Calculations on Sc2TiO in P63/mmc, No. 194 (biaxially strained by +2% in the (0001) plane) with WC yield a D(E) averaged from about 0.2 eV below to about 0.2 eV above EF of 0.902 states/eV per atom.
With GGA-PBEsol, we obtain for MgFe3O4 in Pm-3m (spins 120° order) a D(E) averaged from about 0.2 eV below to about 0.2 eV above EF of 0.927 states/eV per atom and a maximum local spin moment of 3.494 Bohr magnetons.
Calculations on NiAgCu6 in P2/m, No. 10 (at a pressure of 7.5 GPa) with r2SCAN+rVV10 yield a D(E) averaged from about 0.2 eV below to about 0.2 eV above EF of 0.332 states/eV per atom.
Calculations on Ti5Se4 in I4/m (at 5 GPa) with r²SCAN yield a D(E) averaged from about 0.2 eV below to about 0.2 eV above EF of 0.660 states/eV per atom.